Mo3Os/Si(111) stack by r2SCAN -> γ_int 0.31 J/m2